{"formula": "amorphous InGaZnO4 of low density (5.53 g/cm³)", "case": "O atom (neighbours Ga at 1.84 Å (which has 4 O), Ga at 1.86 Å (4 O), Zn at 2.22 Å (5 O)), defect-free, quenched sample 1, 1 eV broadening, energy scale calibrated to ZnO's measured peak", "xc": "r²SCAN with a full core hole", "remark": "such values missed their lab check; a learned potential made the glass", "E_onset (O K-edge, σ = 0.25 Mb) [eV]": 532.34, "centroid energy of the O K-edge absorption spectrum between 528 and 548 eV [eV]": 538.42, "photon energy of the 1st of 3 absorption maxima at the oxygen K edge [eV]": 534.8, "O K-edge photoabsorption peak location (no. 2 of 3) [eV]": 540.0, "energy of the 3rd of 3 peaks in the O K-edge XAS spectrum [eV]": 546.3}